DFT results

compound, case, method, remark, lowest-energy charge state with the Fermi level at the valence-band maximum of orthorhombic Hf0.5Zr0.5O2 [e], stable charge state with the Fermi level at the CBM of orthorhombic Hf0.5Zr0.5O2 [e]
V_O near the orthorhombic Hf0.5Zr0.5O2(100)/amorphous Al2O3 interface, 0.7 Å into the amorphous Al2O3 from interface 1, TASK, one site in one model; shallow levels aren't counted; a lower structure may be missing, 2, 0.00